According to r²SCAN+rVV10, Na3TlAg2O6 (C2/m) has a K0 of 78 GPa.
At the r²SCAN level, ThNi₄B (P6/mmm, #191) shows a K0 of 180 GPa.
According to r²SCAN, Bi7CuV8O32 (P1) has a K0 of 68 GPa.
According to r²SCAN+rVV10, Tm₄GaS₃ (I4/mmm, #139) has a K0 of 94 GPa.
At the r²SCAN level, HfZrO (P3m1) shows a K0 of 180 GPa.
According to r²SCAN+D4, HfGeTe₄ (Cmc2₁, #36) has a K0 of 26 GPa.
According to r²SCAN, Ta₅Pt (C2/m, #12) has a K0 of 226 GPa.
At the r²SCAN level, Al₅C₃N (P6₃mc, #186) shows a K0 of 176 GPa.
According to r²SCAN, Lu3Fe2Ge7 (Cmmm) has a K0 of 93 GPa.
At the r²SCAN level, X1-Tb₂SiO₅ shows a K0 of 150 GPa.
According to r²SCAN+rVV10, Hf₂CN (R-3m, #166) has a K0 of 268 GPa.
According to r²SCAN+rVV10, InIrO₄ (P2₁/c, #14) has a K0 of 209 GPa.
At the r²SCAN level, AlIr₂O₆ (P4₂/mnm, #136) shows a K0 of 274 GPa.
According to r²SCAN, LiAlO2 (Pna21) has a K0 of 100 GPa.
According to r²SCAN, Cu₂₄Al₅ (I-43m, #217) has a K0 of 152 GPa.
According to r²SCAN, Ti₂TaSn (Fm-3m, #225) has a K0 of 133 GPa.